Q: What does r2SCAN meta-GGA give for H_i migration in ZnTe (F-43m, No. 216) (path: the lowest for long-range travel, charge +1) (remark: not checked against measurements)?
A: The E_m is 0.46 eV.

Q: What does scalar-relativistic LDA give for an isolated pair of neutral Pt and Hg atoms (lowest electronic state found, relative to the separate atoms) (remark: not checked against measurements; lacks spin-orbit coupling, which matters here)?
A: The interatomic potential energy U(r) at r = 2 Å is 1.426 eV, the interatomic potential energy U(r) at r = 2.2 Å is -0.955 eV and the interatomic potential energy U(r) at r = 2.4 Å is -1.571 eV.